Simulation summary

According to r²SCAN+U, tetragonal GdPuO4 [No. 141] has a field gradient Vzz (Gd) of 3.96 ×10²¹ V/m², a field gradient's asymmetry (Gd) of 0.00, a quadrupole coupling size (Gd) of 122 MHz, a highest NQR line (Gd) of 60.8 MHz, a field gradient Vzz (O) of 3.17 ×10²¹ V/m² and a field gradient's asymmetry (O) of 0.96.